First-principles data

[r2SCAN] Ag2CdSiSe2S2 (Fmm2, #42) (remark: signs depend on the cell's orientation): lattice contribution to the linear electro-optic coefficient r51 = 2.19 pm/V, lattice contribution to the linear electro-optic coefficient r23 = -1.14 pm/V, lattice contribution to the linear electro-optic coefficient r42 = -0.82 pm/V, lattice contribution to the linear electro-optic coefficient r13 = 1.39 pm/V, lattice contribution to the linear electro-optic coefficient r33 = 0.09 pm/V
[r2SCAN] PtSi3As2 (P1, #1) (remark: signs depend on the cell's orientation): lattice contribution to the linear electro-optic coefficient r12 = -0.01 pm/V, lattice contribution to the linear electro-optic coefficient r61 = -0.02 pm/V, lattice contribution to the linear electro-optic coefficient r21 = 0.09 pm/V, lattice contribution to the linear electro-optic coefficient r62 = -0.07 pm/V, lattice contribution to the linear electro-optic coefficient r52 = -0.01 pm/V, lattice contribution to the linear electro-optic coefficient r41 = -0.06 pm/V
[r²SCAN and r²SCAN+rVV10] ZrTe5 (Cm) (remark: signs depend on the cell's orientation): lattice contribution to the linear electro-optic coefficient r42 = 15.7 pm/V, lattice contribution to the linear electro-optic coefficient r11 = -3.03 pm/V, lattice contribution to the linear electro-optic coefficient r51 = -5.00 pm/V, lattice contribution to the linear electro-optic coefficient r62 = -5.63 pm/V, lattice contribution to the linear electro-optic coefficient r21 = -4.92 pm/V, lattice contribution to the linear electro-optic coefficient r53 = -1.28 pm/V
[r2SCAN] BeSiAsP (I212121, #24) (remark: signs depend on the cell's orientation): lattice contribution to the linear electro-optic coefficient r63 = 0.28 pm/V, lattice contribution to the linear electro-optic coefficient r41 = 0.29 pm/V, lattice contribution to the linear electro-optic coefficient r52 = 0.34 pm/V